First-principles data

formula & symmetry & system & theory & result \\
\hline
tetragonal NaLiBeGeSe₄ & I4̄ & - & MACE-MPA-0+D3(BJ) (machine-learned potential) & B0 39 GPa \\
triclinic ordered Y₂Mg₃Si₁.₅Ge₀.₅ & P1 & - & DFT (r2SCAN) & volume 22.2 A^3/atom \\
monoclinic ScIn₃S₆ & P2₁/m & neutral S vacancy (site 5 of 6), 40-atom cell & DFT (PBEsol) & average outward displacement of the defect's nearest neighbors 0.060 Å; largest atomic shift in the host crystal 0.495 Å \\
rhombohedral Ba₃NiO₄ & R3̄c & B-on-Ni substitution, 1 in 4 & hybrid DFT (HSE06) & computed max. energy gap near EF 0.897 eV; computed energy separation between the highest filled and lowest empty states 0.875 eV; total spin moment ms of the cell 5 Bohr magnetons; maximum site-projected spin moment 1.529 Bohr magnetons \\